Computed values

Crystal & Symmetry & System & Functional & Remark & Computed bandgap energy [eV] \\
\hline
TiZn2 & P-62m & - & LDA & - & 0.00 \\
rhombohedral ordered MgHf$_{0.5}$Ti$_{0.5}$O$_{3}$ & R3, No. 146 & [0001] axis strained uniaxially by +0.75% & r2SCAN & - & 4.08 \\
tetragonal ordered TaTiGe$_{0.5}$Si$_{0.5}$ & P4mm, No. 99 & fixed Ta$_{2}$V$_{2}$GeSi cell & r2SCAN & - & 0.00 \\
rhombohedral AgNO$_{3}$ (silver nitrate) & R$\bar{3}$c, No. 167 & - & PBEsol & - & 1.50 \\
hexagonal AlYSi & P$\bar{6}$m2, No. 187 & - & HISS & - & 0.00 \\
trigonal Li$_{2}$H$_{6}$PtO$_{6}$ & P$\bar{3}$, No. 147 & biaxially strained by -1.5% in the (0001) plane & HSE06+D3 & - & 4.61 \\
rhombohedral B$_{4}$PAsSb$_{2}$ & R3m, No. 160 & +1% uniaxial deformation along [11$\bar{2}$0], cell otherwise fixed & LDA & - & 0.39 \\
Rb2P5N & Fmmm & - & HSE06 & - & 1.29 \\
tetragonal ordered CuIn$_{0.5}$Ga$_{0.5}$Se$_{2}$ & I$\bar{4}$2m, No. 121 & - & r2SCAN+SOC & doubtful: the gap is so narrow that the bands may be crossed or inverted & 0.08 \\
Sc2Ru2Al & Immm & +0.8% biaxial strain in the (001) plane & OFR2 & - & 0.00 \\
Hf2SnS3Te3 & P3m1 & - & vdW-DF-cx & - & 0.00 \\
tetragonal GaTiCa & P4/nmm, No. 129 & - & HSE12s+SOC & - & 0.00 \\